First-principles data

At the B3LYP-D4/C-PCM level, the first transition state in the aqueous cleavage of the Si-Si bond of SiH3-SiH3 (a cluster model of silicon) by water (helped by H3PO4) (3 further explicit waters, etchant at 1 mol/L, direct path with no adduct; at this point: Si-O forms, Si-Si breaks and H transfer) shows a Si–Si distance to the leaving group of 2.943 Å, a magnitude of the imaginary wavenumber of 79 1/cm, a length of the forming Si–O bond of 1.747 Å and an entering group–reaction centre–leaving group angle of 170 degrees.